DFT results

At the AM05 level, the niobium telluride Nb$_{3}$Te (space group No. 223) shows a ΔE$_{f}$ of -0.20 eV per atom.
At the DFT-HSE06 level, the potassium aluminum indium antimonide K$_{2}$AlInSb$_{2}$ (space group No. 10) (2/2 superlattice) shows a mean bond length at the In site for 4-fold coordination of 2.894 angstrom and a mean bond length at the Al site for 4-fold coordination of 2.793 angstrom.
According to HSE06+BSE, delafossite AgScO2 (space group R-3m) has an electron–hole binding energy of the lowest direct excitonic state of 0.341 eV, a lowest bright exciton energy of 3.898 eV and a refractive index n at 589 nm with electron-hole interaction of 2.451.
At the DFT-HSE06 level, CsMnBr3 (space group P63/mmc) (remark: not the ground state) shows a net spin moment of 1.00 μB/atom.
At the DFT-r2SCAN level, Hg$_{2}$OTe (space group No. 122) shows a density of 8.998 g/cm^3, an average nearest-neighbor distance ⟨d$_{NN}$⟩ of 2.431 angstrom, an a of 5.861 angstrom, a unit cell dimension c of 11.71 angstrom and a mean bond length at the Hg site for 2-fold coordination of 2.294 angstrom.
According to DFT-r2SCAN, LaCoIn2Bi (space group P4/mmm) has a compression modulus of 67 GPa.
According to DFT (LDA), FeNi4 (space group I4/m) has a theoretical band gap E$_{g}$ of 0.00 eV.
According to TM, A-type cerium(III) oxide has a DOS near E$_{F}$ (about ±0.4 eV) of 1.256 states/eV per atom, a degree of spin polarisation around E$_{F}$ of 90.16 % and a largest single-site spin moment (m$_{max}$) of 0.917 Bohr magnetons.